Formula; Space group; Case; Functional; Remark; Result
GaAl₅P₃As₃; P3m1; +1% (0001) biaxial strain; GFN1-xTB (tight binding); -; "energy relative to the unstrained cell 1.883 meV/atom; mean in-plane stress, positive in tension 1.369 GPa"
Mg3Ru2; P4132; +1% biaxial strain in the (001) plane; PET-OMAD-S (machine-learned potential); -; "energy relative to the unstrained cell 1.532 meV/atom; mean in-plane stress, positive in tension 1.572 GPa"
Ni₃Fe; R-3m; -3.6% uniaxial deformation along [0001], cell otherwise fixed; PET-OMat-S (machine-learned potential); -; "energy relative to the unstrained cell 14.56 meV/atom; uniaxial stress, positive in tension -9.765 GPa"
Pt₆PbSb; P4/mmm; under uniaxial strain of +0.75% in the [110] direction; RPBE; -; "energy relative to the unstrained cell 0.321 meV/atom; uniaxial stress, positive in tension 0.667 GPa"
Zn₃SSe₂; Cmc2₁; -1.5% (100) biaxial strain; MACE-MPA-0 (machine-learned potential); -; "energy relative to the unstrained cell 3.490 meV/atom; mean in-plane stress, positive in tension -1.649 GPa"
kappa-phase Hf₉W₄S; -; -2% (0001) biaxial strain; MACE-MPA-0 (machine-learned potential); -; "energy relative to the unstrained cell 8.699 meV/atom; mean in-plane stress, positive in tension -3.439 GPa"
NaInI₂O₆; Pc; -1.5% (001) biaxial strain; GGA-PBEsol; -; "energy relative to the unstrained cell 2.437 meV/atom; mean in-plane stress, positive in tension -1.088 GPa"
ordered Hg₀.₅Zn₀.₅Se; R3m; +0.8% (11-20) biaxial strain; PET-MAD-S 1.6 (machine-learned potential); -; "energy relative to the unstrained cell 1.062 meV/atom; mean in-plane stress, positive in tension 0.765 GPa"
fluorite-type PtSn2; Fm-3m; -2.4% biaxial strain in the (001) plane, other dimensions held; GGA-PBEsol; doubtful; energy relative to the unstrained cell 19.78 meV/atom
Cu₃In₂AlO₆; C2/m; under uniaxial strain of -1% in the [100] direction; GGA-PBEsol; -; "energy relative to the unstrained cell 1.004 meV/atom; uniaxial stress, positive in tension -2.462 GPa"
high-temperature clinoenstatite (MgSiO₃); C2/c; under uniaxial strain of -1% in the [001] direction; PET-MAD-S 1.6 (machine-learned potential); -; "energy relative to the unstrained cell 0.644 meV/atom; uniaxial stress, positive in tension -1.849 GPa"
hexagonal InGaO₃; P6₃/mmc; under uniaxial strain of +1.5% in the [0001] direction; MACE-MPA-0+D3(BJ) (machine-learned potential); -; "energy relative to the unstrained cell 1.551 meV/atom; uniaxial stress, positive in tension 2.817 GPa"
Ba₃Mo₂O₇; I4/mmm; -1% (110) biaxial strain; PET-OMAD-S (machine-learned potential); -; "energy relative to the unstrained cell 2.185 meV/atom; mean in-plane stress, positive in tension -2.475 GPa"
Y₂C₂N₄O; C2/c; under biaxial strain of +1% in the (001) plane, other dimensions fixed; GGA-PBE; -; "energy relative to the unstrained cell 1.623 meV/atom; mean in-plane stress, positive in tension 2.397 GPa"
Sb₂Se₂Te; R-3m; under biaxial strain of +2% in the (0001) plane, other dimensions fixed; LDA; -; "energy relative to the unstrained cell 8.177 meV/atom; mean in-plane stress, positive in tension 2.284 GPa"
SnSi₅Ge₆; P3m1; -3% (0001) biaxial strain; GGA-PBEsol; -; "energy relative to the unstrained cell 21.36 meV/atom; mean in-plane stress, positive in tension -5.479 GPa"